Simulation summary

Formula, System, Functional, Remark, Quadrupole coupling C_Q of ¹⁷O [MHz], Field-gradient asymmetry η
low-density amorphous structure of InGaZnO4 at 5.24 grams per cubic centimetre, "O atom (neighbours Ga at 1.85 Å (which has 4 O), In at 2.06 Å (4 O), In at 2.10 Å (4 O); 2.82 Å from the defect) at an O vacancy holding one H (charge -1; as H on metal; the missing O was bonded to 1 In and 2 Zn; nearest metals In at 1.7 Å, Zn at 1.8 Å, Zn at 1.9 Å, Zn at 2.5 Å and Zn at 3.2 Å)", r2SCAN, "such values missed their lab check; a learned potential made the glass; metals trap two of the electrons, and in HSE06 such forms are almost never as stable as charge +1", 4.35, 0.22